With r2SCAN ΔSCF on r2SCAN+rVV10 geometries, we obtain for a surface Ga atom (bonded to 3 O, and to Cl of the adsorbate; 0.1 Å above the adsorbate-free surface's top heavy atom; one of 2 alike) beside the adsorbed product of the step TiCl4 → TiCl3* + Cl* on bare (010) face of beta-Ga₂O₃ (areal coverage of 0.73 per square nanometer) (remark: its lab check passed, but had no case like this; the surface is metastable, as it has a lower form; the product may have lower forms) a binding energy offset of the gallium 2p3/2 photoemission peak from the substrate's own peak of 0.08 eV, an initial-state contribution to the Ga 2p3/2 core-level shift relative to the substrate peak of 0.18 eV and a Ga 2p3/2 XPS shift due to final-state effects, measured from the substrate's own peak of -0.10 eV.

Calculations on a Ga atom (in C2H6Ga; bonded to 2 C, and to 2 O of the surface) of the adsorbed product of the step O-H* + GaMe3 → O-GaMe2* + CH4 on hydroxyl-terminated bixbyite In₂O₃(111) with 3.4 bridging OH groups per square nanometer (areal coverage of 0.56 per square nanometer) with r2SCAN ΔSCF on r2SCAN+rVV10 geometries (remark: not checked against measurements; the product may have lower forms) yield a Ga 2p3/2 binding energy shift relative to Ga bonded to 3 C in gas-phase trimethylgallium of -2.10 eV, an initial-state contribution to the Ga 2p3/2 core-level binding-energy shift relative to Ga bonded to 3 C in gaseous GaMe3 of -1.07 eV and a final-state part of the Ga 2p3/2 CLS vs. Ga bonded to 3 C in gas-phase trimethylgallium of -1.03 eV.

Calculations on a Ga atom (in C4H12GaN2; bonded to 2 N, and to 2 O of the surface) of the adsorbed product of the step O-H* + Ga(NMe2)3 → O-Ga(NMe2)2* + HNMe2 on hydroxylated wurtzite ZnO(0001), with 5.6 bridging OH per nm² (coverage 0.92 per nm²) with PBEsol ΔSCF on r2SCAN+rVV10 geometries (remark: not checked against measurements; the slab has an unscreened polarization field; the product may have lower forms) yield a core-level Ga 2p3/2 binding-energy shift (relative to Ga bonded to 3 N in gaseous Ga(NMe2)3) of -2.90 eV.

Calculations on a surface Ga atom (bonded to 3 As, and to O of the adsorbate; 0.4 Å below the adsorbate-free surface's top heavy atom) beside intact adsorbed RuO4 on pristine GaAs (110) facet (areal coverage of 0.74 per square nanometer) with PBEsol ΔSCF on r2SCAN+rVV10 geometries (remark: its lab check passed, but had no case like this; partly dissociated, with a bond stretched by over 18%; a bond of the surface opens) yield a binding energy offset of the gallium 2p3/2 photoemission peak from the substrate's own peak of -0.36 eV.